Computed values

hydroxylated anatase TiO2(001), with 4.7 terminal OH per nm², recoil ejection of Ti(OH) from the surface, center-of-mass impulse on Ti(OH) along the outward normal, with its Ti atom 2.25 Å below the highest atom and 4 Ti-O bonds to the substrate, cell area 1.28 nm², T = 0 K / r²SCAN / ⟨d(Ti-O)⟩ to the surface before the kick: 1.96 angstrom / length of the group's internal Ti-O bond before the kick: 1.76 angstrom / length of the group's internal O-H bond before the kick: 1.00 angstrom / total QTAIM charge of the group prior to recoil: 1.77 e / atoms-in-molecules (AIM) charge on the kicked Ti before the impulse: 2.22 e / average QTAIM charge of the O atoms directly bonded to it before the impulse: -1.14 e